Calculated properties

Calculations on a neutral vanadium-on-Fe antisite defect in VCrFeSi (F-43m) (32-atom supercell) with MS-B86bl yield a density of states N(E) averaged over approximately E_F ± 0.4 eV of 0.668 states/eV per atom, a spin polarisation near the Fermi level of -50.90 % and a maximum spin magnetic moment on a single atom of 0.724 Bohr magnetons.